First-principles data

formula & space group & system & functional & remark & result \\
\hline
C$_{4}$F$_{6}$ & R$\bar{3}$m & at 4.5 GPa & HSE06+D3 & - & calculated minimum vertical band gap 7.536 eV \\
BaSiBr6 & Fm-3m & - & DFT-PBEsol & - & static relative permittivity 9.8 \\
Ca$_{2}$NCl & R$\bar{3}$m & - & DFT-PBEsol & - & lowest zone-centre optic mode frequency (negative when imaginary) 129.7 cm⁻¹; relative permittivity ε$_{r}$ (electronic contribution, averaged over directions) 4.743; n$_{∞}$ (orientational average) 2.178; double refraction (n$_{e}$ − n$_{o}$) -0.082 \\
Al$_{3}$B$_{4}$N$_{6}$As & R3m & (0001)-plane biaxial strain: -0.8% & DFT-r2SCAN & - & mean density of states in a window of roughly ±0.4 eV centred on E$_{F}$ 0.054 states/eV per atom; strain-induced change in total energy 1.898 meV atom⁻¹; ⟨σ$_{∥}$⟩ (tension positive) -3.711 GPa \\
Cu$_{2}$HgIn$_{2}$Se$_{5}$ & Cm & - & DFT-HSE06 & - & calculated band gap E$_{g}$ 0.40 eV \\
Zn$_{3}$Al$_{3}$Si$_{2}$TaO$_{14}$ & P321 & - & r2SCAN-L & doubtful & hole effective mass (harmonic mean over directions) 5.613 m_e \\
Ti$_{3}$HfCN$_{3}$ & P4/mmm & - & DFT-PBEsol & - & bulk elastic modulus 282 GPa \\
AuPd$_{4}$In & Cmmm & - & HSEsol & - & cell volume per atom 15.6 Å³/atom \\